First-principles data

formula & case & theory & remark & reaction threshold energy from thermochemistry at 0 K [eV] \\
\hline
EI fragmentation SiH(NH$_{2}$)$_{3}$ + e⁻ → [NH$_{2}$]⁺ + SiH(NH$_{2}$)$_{2}$ + 2e⁻ (gas phase) & - & PBE0-D3(BJ)//ωB97X-D3(BJ) & not checked against measurements & 15.62 \\
the gas-phase dissociative ionization e⁻ + EtSH → CH2SH + CH3⁺ + 2 e⁻ & parent molecule: ethanethiol & PBE0-D3(BJ)//ωB97X-D3(BJ) & not checked against measurements & 13.44 \\
reaction GeH(OH)(g) + e⁻ → Ge(OH)(g) + H⁻(g) & - & ωB97M-V//ωB97X-D3(BJ) & not checked against measurements & 2.08 \\
capture of a free electron by vapor-phase AsH$_{2}$(SiH$_{3}$) with dissociation to AsH$_{2}$⁻ + SiH$_{3}$ & - & ωB97M-V//ωB97X-D3(BJ) & not checked against measurements & 1.57 \\
the gas-phase dissociative ionization e⁻ + OsOCl2 → OsOCl + Cl⁺ + 2 e⁻ & - & PBE0-D3(BJ)//ωB97X-D3(BJ) & not checked against measurements; includes a large, rough spin-orbit shift & 16.76 \\
dissociative electron ionisation of an isolated SiCl$_{3}$(O$_{2}$CH) molecule giving neutral SiCl$_{2}$(O$_{2}$CH), Cl⁺ and 2 outgoing electrons & - & r2SCAN-D4//ωB97X-D3(BJ) & not checked against measurements & 17.65 \\
dissociative electron ionisation of an isolated CF$_{3}$CH$_{2}$ molecule giving neutral CF$_{3}$CH, H⁺ and 2 outgoing electrons & parent molecule: 2,2,2-trifluoroethyl radical & B2GP-PLYP-D3(BJ)//ωB97X-D3(BJ) & not checked against measurements & 18.33 \\
gas-phase dissociative ionization e⁻ + RhCp(C4H6) → Rh(C4H6) + Cp⁺ + 2 e⁻ & ligand: butadiene & PBE0-D3(BJ)//ωB97X-D3(BJ) & not checked against measurements & 12.57 \\